Calculated properties

ordered CuGaSe0.5S1.5 (C2), Si substituting for Ga, optimal growth conditions for forming the defect by r²SCAN with HSE06 band edges → defect formation energy at the valence band maximum (q = +1) -0.31 eV, defect formation energy at the valence band maximum (q = 0) 1.60 eV, defect formation energy at the valence band maximum (q = -1) 3.62 eV
MgSnSb2 (I-42d), Sb vacancy, in the growth that favours it most by r²SCAN+rVV10 with HSE06 band edges → defect formation energy at the valence band maximum (q = +1) 1.69 eV, defect formation energy at the valence band maximum (q = 0) 1.82 eV, defect formation energy at the valence band maximum (q = -1) 2.17 eV